DFT results

| Formula | Symmetry | Case | Method | Remark | Result |
|---|---|---|---|---|---|
| GaTa₄C₂P | P6̄m2 | - | GGA-PBEsol | - | lowest ω_opt(Γ) (< 0 if imaginary) 80.72 cm^-1; ρ_ph(300 K) in the ab plane 14.81 μΩ-cm; c-axis ρ_e-ph at room temperature 56.99 μΩ-cm; λ_ep 0.428; conduction-electron mean free path at room temperature 7.383 nm |
| ZrLa₄ | R3̄m | at 2 GPa | r2SCAN meta-GGA | - | lowest ω_opt(Γ) (< 0 if imaginary) 20.36 cm^-1 |
| AgCu₂Ru | F4̄3m | - | PET-OMat-S (machine-learned potential) | - | lowest ω_opt(Γ) (< 0 if imaginary) 138.3 cm^-1 |
| HgSn₂Pb₂S₅ | Cm | -0.75% biaxial strain in the (010) plane | HSE06 hybrid DFT | - | lowest ω_opt(Γ) (< 0 if imaginary) 24.42 cm^-1 |
| InMo₄GeC₂ | P6̄m2 | - | GGA-PBEsol | - | lowest ω_opt(Γ) (< 0 if imaginary) 73.66 cm^-1; ρ_ph(300 K) in the ab plane 23.70 μΩ-cm; c-axis ρ_e-ph at room temperature 130.7 μΩ-cm; λ_ep 0.626; conduction-electron mean free path at room temperature 3.562 nm |
| AlAuS₂ | R3̄m | - | DFT-LDA | - | lowest ω_opt(Γ) (< 0 if imaginary) 86.26 cm^-1 |
| ordered GeS₀.₅Te₁.₅ | Cm | +1.6% biaxial strain in the (001) plane, other dimensions held | rVV10 | doubtful: a control may not isolate what it is meant to, or may not be quite as described | lowest ω_opt(Γ) (< 0 if imaginary) 46.36 cm^-1 |
| SiGe₄C | P3m1 | +2.25% uniaxial strain along [1-100] | r2SCAN meta-GGA | - | lowest ω_opt(Γ) (< 0 if imaginary) 69.90 cm^-1 |
| Y₂LaNC₂ | P3̄m1 | +2% biaxial strain in the (0001) plane, other dimensions held | r2SCAN meta-GGA | - | lowest ω_opt(Γ) (< 0 if imaginary) 96.54 cm^-1 |
| MoN | P63/mmc | +1.2% biaxial strain in the (10-10) plane | GGA-PBEsol | - | lowest ω_opt(Γ) (< 0 if imaginary) 107.0 cm^-1 |
| B₂Al₄P₃As₃ | P3m1 | - | GGA-PBEsol | - | lowest ω_opt(Γ) (< 0 if imaginary) 43.95 cm^-1 |
| InCdCrF₆ | P312 | - | r2SCAN meta-GGA | - | lowest ω_opt(Γ) (< 0 if imaginary) 50.22 cm^-1 |
| niobium arsenide (NbAs) | I4₁md | -2.4% biaxial strain in the (100) plane | PET-MAD-S 1.6 (machine-learned potential) | - | lowest ω_opt(Γ) (< 0 if imaginary) 150.8 cm^-1 |
| TaMg₅O₆ | C2/m | - | MACE-MPA-0 (machine-learned potential) | - | lowest ω_opt(Γ) (< 0 if imaginary) 84.08 cm^-1 |
| barium nickelate (BaNiO₃) | P6₃mc | -1.5% uniaxial strain along [11-20] | r2SCAN meta-GGA | doubtful | lowest ω_opt(Γ) (< 0 if imaginary) 33.28 cm^-1; mean electronic dielectric constant ε_∞ 5.596; orientationally averaged refractive index in the long-wavelength limit 2.365 |
| ordered Hg₀.₅Mg₀.₅Se | Pmc2₁ | +1.2% biaxial strain in the (001) plane | r2SCAN meta-GGA | - | lowest ω_opt(Γ) (< 0 if imaginary) 21.44 cm^-1 |
| Pt3Se4Te2 | P3m1 | - | HSE06+D3(BJ) | - | lowest ω_opt(Γ) (< 0 if imaginary) 43.71 cm^-1 |
| AlGa₃PAs₃ | R3m | +2.4% biaxial strain in the (11-20) plane | r2SCAN meta-GGA | - | lowest ω_opt(Γ) (< 0 if imaginary) 54.20 cm^-1 |
| Cd2Pt3Si | R-3m | - | r2SCAN meta-GGA | - | lowest ω_opt(Γ) (< 0 if imaginary) -53.36 cm^-1 |
| B₃PSb₂ | P3m1 | - | GGA-PBEsol | - | lowest ω_opt(Γ) (< 0 if imaginary) 59.81 cm^-1 |
| Al₈CuTi₂ | P4/mmm | - | GGA-PBEsol | - | lowest ω_opt(Γ) (< 0 if imaginary) 125.4 cm^-1; ρ_ph(300 K) in the ab plane 26.71 μΩ-cm; c-axis ρ_e-ph at room temperature 31.27 μΩ-cm; λ_ep 0.424; conduction-electron mean free path at room temperature 5.218 nm |
| PbGe₈Si₃ | P3m1 | - | MACE-MPA-0 (machine-learned potential) | - | lowest ω_opt(Γ) (< 0 if imaginary) 33.30 cm^-1 |
| Nb₃Ta₄ | R3̄m | - | HSE06 hybrid DFT | - | lowest ω_opt(Γ) (< 0 if imaginary) 62.11 cm^-1 |
| α-lead(II) oxide | P4/nmm | +3% biaxial strain in the (110) plane, other dimensions held | DFT-LDA | - | lowest ω_opt(Γ) (< 0 if imaginary) 81.10 cm^-1 |
| silicon ditelluride (SiTe₂) | I4̄2d | +1.6% uniaxial strain along [001] | r2SCAN meta-GGA | - | lowest ω_opt(Γ) (< 0 if imaginary) 46.62 cm^-1; directionally averaged lattice thermal conductivity κ_L at room temperature 3.035 W/(m K); κ_lat ⊥ c at room temperature 2.735 W/(m K); lattice thermal conductivity parallel to c (300 K) 3.635 W/(m K); orientation-averaged phonon thermal conductivity at room temperature for isotopically pure material 3.138 W/(m K) |
| Al₃GaP₂Sb₂ | R3m | +3.6% shear strain between [11-20] and [1-100] | GAM | - | lowest ω_opt(Γ) (< 0 if imaginary) 49.38 cm^-1 |
| NbZrAs | I4/mmm | +1.6% biaxial strain in the (001) plane, other dimensions held | GGA-PBEsol | - | lowest ω_opt(Γ) (< 0 if imaginary) 107.8 cm^-1 |
| KIrSe2 | P-3m1 | - | MACE-MPA-0 (machine-learned potential) | - | lowest ω_opt(Γ) (< 0 if imaginary) 78.34 cm^-1 |
| ZnHg₂MgTe₄ | P3m1 | +1.12% shear strain between [11-20] and [0001] | GGA-PBEsol | - | lowest ω_opt(Γ) (< 0 if imaginary) 18.50 cm^-1 |
| In₂Ga₃As₄Sb | Imm2 | - | GGA-PBEsol | - | lowest ω_opt(Γ) (< 0 if imaginary) 34.38 cm^-1 |
| TiGe₃ | I4/mmm | - | GGA-PBEsol | - | lowest ω_opt(Γ) (< 0 if imaginary) 46.52 cm^-1 |
| VNbC | P2₁/m | - | PET-OMat-S (machine-learned potential) | - | lowest ω_opt(Γ) (< 0 if imaginary) 176.7 cm^-1 |